crystal & space group & theory & directional harmonic mean hole mass ⟨1/mh*⟩⁻¹ [m_e] \\
\hline
AgLiHgSiS₄ & I-4, tetragonal & PBEsol+D3(BJ) & 1.238 \\